dissociation step *Mo(CO)(NO) → *Mo(NO) + *CO on the (110) facet of Mo by harmonic transition-state theory on RPBE//rev-vdW-DF2 -> log10 k_f(200 °C) in s⁻¹ 0.4, log10 k_f(300 °C) in s⁻¹ 2.6, log10 k_f(400 °C) in s⁻¹ 4.1
c-[C(CHC)CHCHCHCHCH]* + O* → c-[C(CHC)CHCCHCHCH]* + OH* on Ru(0001) by harmonic transition-state theory on rev-vdW-DF2 (remark: this method missed its lab check on barriers) -> log10 of the forward rate constant in s⁻¹ at 200 °C, per site at unit coverages -4.4, log10 of the forward rate constant in s⁻¹ at 300 °C, per site at unit coverages -1.3, log10 of the forward rate constant in s⁻¹ at 400 °C, per site at unit coverages 0.8, log10 k_b (s⁻¹ per site, unit coverages) at 300 °C 6.9